With LAK on r2SCAN geometries, we obtain for an O atom (bonded to 2 In and 2 Ga at 1.91 to 2.42 Å) in amorphous In-Ga oxide (In:Ga = 3:1) (defect-free, quenched sample 3) (remark: such values missed their lab check; a learned potential made the glass) a ¹⁷O quadrupole coupling constant (C_Q) of -3.11 MHz. Calculations on an O atom (in a molecule with no bond to the surface; bonded to C; accepting 2 H bonds from O) of intact adsorbed benzaldehyde on OH-terminated amorphous SiO₂ (4.1 OH nm⁻²) (θ = 0.69 nm⁻²) with r2SCAN on r2SCAN+rVV10 geometries (remark: one small patch, and a learned potential made the glass; the surface is metastable, as it has a lower form; at best metastable, as a reacted form is lower) yield a ground-state Bader charge of O of -1.19 e, a Bader charge of O with the core hole (hole charge included) of -0.71 e and a Bader electrons gained by the adsorbate upon core-hole creation (overestimates the charge transfer) of 0.11. With r2SCAN, we obtain for scandium trialuminide (space group Pm-3m) (L12, pulled along [100], free to relax laterally and in shear) (remark: past the first instability in r2SCAN) a spacing of the Al-Al neighbours stretched most by the load at 15% strain in tension of 3.084 Å, a spacing of the Al-Al neighbours stretched most by the load at 17.5% strain in tension of 3.119 Å, a spacing of the Al-Al neighbours stretched most by the load at 20% strain in tension of 3.155 Å, a spacing of the Al-Al neighbours stretched most by the load at 22.5% strain in tension of 3.193 Å, a spacing of the Al-Al neighbours stretched most by the load at 25% strain in tension of 3.231 Å and a spacing of the Al-Al neighbours stretched most by the load at 27.5% strain in tension of 3.269 Å. Calculations on the point defect Coᵢ in 2H-tungsten(IV) selenide with DD-RSH-CAM (remark: a lower state may be missing; this method missed its lab check) yield a most positive thermodynamically stable charge state of 2 e and a lowest thermodynamically stable charge state of 0.00 e. Calculations on the reaction O-H* + MoO2Cl2 → O-MoO2Cl* + HCl at a full inhibitor layer of butyltrihydroxysilane (bound by Si(nBu)(OH)3 + OH* → SiC4H11O3* + H2O; 3.6 per nm²) on amorphous Al2O3 with 7.2 OH per nm² (1.11 nm² cell, gas at 10 Pa) with transition-state theory on ωB97M-V//r2SCAN+rVV10 (remark: not checked against measurements; from a constrained structure, not a true saddle; one patch of a glass that a learned potential made; the separated products may be too high; the slab has a lower form; with estimated vibrations) yield a log10 of the site-normalized net reaction rate in s⁻¹ at 250 °C, with competing channels neglected of -3.0, a log10 of the site-normalized net reaction rate in s⁻¹ at 400 °C, with competing channels neglected of -2.4 and a log10 of the site-normalized net reaction rate in s⁻¹ at 550 °C, with competing channels neglected of -1.9. Calculations on an O atom (bonded to 2 In, 1 Ga and 1 Zn at 1.89 to 2.39 Å) in amorphous indium gallium zinc oxide with an atomic ratio of In:Ga:Zn = 3:1:1 (quenched structure 1, no defects) with r2SCAN (remark: such values missed their lab check; a learned potential made the glass) yield a ¹⁷O quadrupole coupling constant (C_Q) of -3.45 MHz and a quadrupolar asymmetry parameter η_Q of 0.78. Calculations on gaseous SiH2(NMe2)⁺ (singlet, cation of: (dimethylamido)dihydridosilicon) with ωB97X-D3(BJ) yield a zero point energy (ZPE) of 2.747 eV. With LAK on r2SCAN geometries, we obtain for a Ga atom (bonded to 4 O at 1.80 to 1.91 Å) (the lower in coupling of 2 such) in reduced-density amorphous InGaZnO₄ (ρ = 5.53 g cm⁻³) (quenched structure 5, no defects) (remark: such values missed their lab check; a learned potential made the glass) a ⁷¹Ga quadrupolar coupling constant C_Q of 18.7 MHz. With B2GP-PLYP-D3(BJ)//ωB97X-D3(BJ), we obtain for BI⁻ formation by electron attachment to gas-phase BI₂ with loss of a neutral iodine atom (remark: not checked against measurements) a thermodynamic threshold (T = 0 K) of 1.66 eV. Calculations on dissolved Cu in Hf (space group P63/mmc) with RPBE on r2SCAN geometries (remark: the same calculation in r2SCAN missed its lab check on differences between solutes) yield a Q_vac (equilibrium, from the most stable site) of 2.87 eV. Calculations on Ta (space group Im-3m) with PBEsol on rescaled r2SCAN geometries (remark: not checked against measurements) yield an area-normalised bulk conductance in the ballistic limit ([111] direction, 300 K) of 1.80 ×10¹⁵ S/m². Calculations on the reaction Ti(N(CH3)2)2Cp(NH)* + H* → Ti(N(CH3)2)Cp(NH)* + HN(CH3)2* on N/Ti-terminated TiN(100) with optB88-vdW//rev-vdW-DF2 (remark: the same calculation in rev-vdW-DF2 missed its lab check) yield an E_a relative to separately adsorbed reactants of 1.12 eV. Calculations on the gas-phase ion-pair formation e⁻ + GeCl4(py) → GeCl3(py)⁺ + Cl⁻ + e⁻ (py: pyridine) with PBE0-D3(BJ)//ωB97X-D3(BJ) (remark: not checked against measurements) yield a thermodynamic threshold (T = 0 K) of 5.56 eV. Calculations on a cell of 16 MgO formula units in the NaCl structure with 4 Ba substituting for Mg (one SQS supercell relaxed to zero stress, P1 symmetry) with r2SCAN+rVV10 (remark: not checked against measurements; the rock-salt cell is probably only metastable; the rock-salt cell is partly reconstructed) yield an effective co-ordination number of magnesium of 4.6, a max. Mg displacement from ideal site of 0.92 Å and a max. O displacement from ideal site of 1.06 Å. Calculations on a short-circuited metal-ferroelectric-metal capacitor with (001)-oriented Pca21 Hf₀.₅Zr₀.₅O₂ and RuAl(110) electrodes (8 cation planes thick, ordered alloy, CsCl-type RuAl strained to fit the film, abrupt single-domain model, polarization counted from cubic fluorite, polarized from bottom to top, with one O moved from the film's outermost layer into the electrode at the bottom interface, one per 79 Å², neutral cell, planes counted from the interface that the polarization points away from) with r2SCAN+rVV10 (remark: not checked against measurements) yield a PDOS of cation plane 7 at the Fermi level of 0.0050 per eV per cation and a PDOS of cation plane 8 at the Fermi level of 0.092 per eV per cation. Calculations on a substitutional Hf atom in the top layer of Ru(10-10) with rev-vdW-DF2 yield a z(Hf) − z(top atoms of clean surface) of 0.29 Å, a displacement Δr of Hf from its nominal lattice site of 0.29 Å, a shortest d(Hf–Ru) of 2.72 Å, a q_Bader(Hf) of 1.29 e and a maximum host-atom displacement Δr_max of 0.09 Å. With HISS, we obtain for N on O's site in amorphous In-Ga-Zn oxide (In:Ga:Zn = 1:2:1) (at an O site originally bonded to Zn at 1.93 Å, Zn at 1.94 Å, Zn at 2.01 Å, Ga at 2.02 Å, Fermi level at the conduction band minimum, against ½N2 and ½O2) (remark: a learned potential made the glass; not checked against measurements, and a related check on crystals missed; a single hole may be bound too weakly; one site in one model) a formation energy in charge state 0 of 5.05 eV. Calculations on the etch step (*Si)2(*SiH)SiH + H2(g) → (*Si)2SiH2 + *SiH2 (H2 breaking the Si-Si dimer bond) on H-terminated Si(100)-(2×1), one H per dimer atom (1.18 nm^2 surface supercell) with transition-state theory on RPBE//r2SCAN+rVV10 (remark: r2SCAN+rVV10 missed its lab check on barriers) yield a base-10 logarithm of the forward rate per unoccupied site in s⁻¹, from the gas at 1 Torr, 25 °C of -40.0, a base-10 logarithm of the forward rate per unoccupied site in s⁻¹, from the gas at 1 Torr, 250 °C of -20.8 and a base-10 logarithm of the forward rate per unoccupied site in s⁻¹, from the gas at 1 Torr, 600 °C of -10.6. With r2SCAN, we obtain for the Sc-rich antiphase boundary on (2 1 0) with displacement vector 1/2[1 -1 1] in CsCl-type ScAl (remark: without spin, though a magnetic state lies lower) an excess volume per area (against the perfect crystal with as many atoms) of 0.37 Å, a nearest-neighbor Al-Al distance (shortest) of 2.72 Å, a shortest Al–Sc interatomic distance of 2.87 Å and a nearest-neighbor Sc-Sc distance (shortest) of 3.16 Å. With PBE0-D3(BJ)/SMD//B3LYP-D4, we obtain for HF attack on an Y(OH)F(H₂O)-OY(OH)₂(H₂O) cluster representing Y₂O₃ with Y–O bond rupture in aqueous medium (with 3 extra explicit water molecules and 1 M etchant, route where the new group first attaches to the metal) (remark: this method missed its lab check; another path, with a much lower barrier, may be taken instead; the metal has fewer neighbors than in many solids, so may react far more easily than its film; the metal may hold too few waters; ωB97M-V's barriers on metals are below measured ones; forms with a further bridge, which can be much lower, were left out) an activation free energy at 25 °C (largest rise from the reactants or any earlier minimum) of 37.0 kJ/mol and a log10 of the per-bond transition state theory rate in s⁻¹ at 25 °C in 1 M etchant of 6.3. Calculations on the point defect As_N in Al₇N₈Sc (space group Cm) (ordered alloy, Wyckoff position 2a, coordinated by 4 Al at an average distance of 1.94 Å) with r2SCAN yield a minimum As–N interatomic distance in charge state +6 of 1.85 Å, an As dopant offset from the lattice site at q = +6 of 1.45 Å, a minimum As–Al interatomic distance in charge state +2 of 2.33 Å, an As dopant offset from the lattice site at q = +2 of 0.15 Å, a minimum As–Al interatomic distance in charge state +1 of 2.31 Å and an As dopant offset from the lattice site at q = +1 of 0.14 Å. Calculations on amorphous Pd₇₈Cu₆Si₁₆ with one Pd atom replaced by Tl (site-averaged) with RPBE on r2SCAN geometries (remark: not checked against measurements; a learned potential made the glass; only 2 sites gave a value; sites were chosen for an easy hop of the host's atom) yield a ΔE‡ for the hop into a neighboring Pd vacancy of 0.22 eV. With PBEsol, we obtain for CaHfO₃ with the perovskite structure (equilibrium Pnma lattice, pseudocubic a, b, c from shortest to longest, single domain under constant strain at 0 K) a static dielectric constant ε_0 in the a direction of 40.9, a zero-frequency dielectric constant for E ∥ b of 25.5 and a static ε_r along c of 25.5. With r2SCAN, we obtain for zinc blende GaN co-doped with 12.5% Zn and 12.5% Si on the cation sites (fully relaxed, single Ga₃₆Zn₆Si₆N₄₈ SQS) (remark: not checked against measurements) an a-axis lattice parameter of 4.465 Å. Calculations on gaseous HfCl3(OSiH3) (name: trichloro(siloxo)hafnium) with ωB97M-V//ωB97X-D3(BJ) (remark: not checked against measurements) yield an ionization energy without geometry relaxation of 11.61 eV, an adiabatic IE of 10.86 eV, an EA_ad of 0.87 eV and a vertical detachment energy (VDE) of the anion of 2.30 eV. Calculations on an isolated pair of neutral Cd and Lu atoms (lowest electronic state found, spin-unrestricted) with scalar-relativistic MP2 (remark: unlike r2SCAN's) yield a 2M_S at R = 2 Å of 1. Calculations on the band of the rock of NH2 bonded to Al (mixed with the torsion of NH2 bonded to Al; the 2nd highest in wavenumber of 3 such; 2 modes per cell) on AlN(0001) with NH₃ on one quarter of the topmost Al atoms and NH₂ on all the others (supercell cross-section 1.0 nm²) with PBEsol (remark: the slab has an unscreened polarization field) yield an intensity-weighted centroid of the harmonic frequencies of 773 cm-1. With r2SCAN, we obtain for moly disilicide (space group I4/mmm) (C11b structure, under hydrostatic tensile stress) a frequency of the softest non-translational phonon mode in a small supercell under 10% mean linear strain (negative values denote imaginary modes) of 1.31 THz. With r2SCAN, we obtain for In-doped polar orthorhombic HfO₂ (Pca2₁) with In on 6.25% of cation sites and charge-compensating vacancies on 1.56% of O sites ((001) film, +2% biaxial strain, one Hf₃₀In₂O₆₃ SQS) (remark: not checked against measurements) a mean static relative permittivity at constant strain of 23.9, a through-thickness static dielectric constant at fixed strain of 24.7, a direction-averaged optical permittivity of 4.66, a static dielectric constant along the long a axis at fixed strain of 19.9, a constant-strain static dielectric constant, b-axis component of 27.1 and a polar-axis (c) static dielectric constant, strain-clamped of 24.7. With LAK on r2SCAN geometries, we obtain for an O atom (bonded to 3 Ga; 3.53 Å from the defect) at interstitial H (charge +1; as a hydroxyl; nearest metals Ga at 2.5 Å, Ga at 2.6 Å, Ga at 2.9 Å, Ga at 3.0 Å and Ga at 3.3 Å) in amorphous Ga2O3 (remark: such values missed their lab check; a learned potential made the glass) a ¹⁷O quadrupole coupling constant (C_Q) of 5.68 MHz. With ωB97M-V//PBE0-D3(BJ), we obtain for the gas-phase reaction Mg(acac)2(OH2) → Mg(acac)2 + H2O (acac: acetylacetonato) (remark: not checked against measurements) a DH_298 (bond dissociation enthalpy) of 41.2 kJ/mol, a Gibbs free energy of reaction at 298 K and 1 bar of 6 kJ/mol, a Gibbs free energy of reaction at 500 K and 1 bar of -18 kJ/mol and a Gibbs free energy of reaction at 700 K and 1 bar of -42 kJ/mol. With r2SCAN+rVV10, we obtain for a restructured fluorinated (-111)-oriented monoclinic ZrO₂ surface with F, after exchanging 4.5 × 10¹⁴ O atoms/cm² for 2 F apiece (1.33 nm^2 surface supercell) (remark: a rebuilt layer, which a real surface needn't reach; from a provisional projection) a mean ICOHP of the intact back bonds to F before the modification (lifted surface Zr bonded to 2 F of the added atoms) of -3.48 eV and a mean ICOHP of the intact back bonds to F after the modification (lifted surface Zr bonded to 2 F of the added atoms) of -3.39 eV.